Crystal  Space group  Case  Functional  Result
LiGeBiTe₃  #156  Sn on the Bi site, 1/4 substitution  r²SCAN  lattice constant a 4.294 Å; lattice constant c 10.74 Å; mean distance from the doped site to its 6 nearest neighbours 3.107 Å; change in volume per atom -1.664 %
Cs2LiMnH6  P-3m1  -  GGA-PBEsol  formation energy -0.24 eV per atom
AuCs₅As₂  #166  -  GGA-PBEsol  volume 38.2 Å³ per atom
AuSr₂Sb  #123  -  r²SCAN  density of states within about 0.4 eV of the Fermi level 0.282 states/eV per atom